Q: What does MACE-MPA-0 (machine-learned potential) give for NbIrGe (#62) (+1.5% (001) biaxial strain)?
A: The energy relative to the unstrained cell is 6.481 meV/atom and the mean in-plane stress, positive in tension is 4.266 GPa.

Task: estimate the r2SCAN result for Co2MnNi3O8 (#166).
Answer: net moment 0.07 μB per atom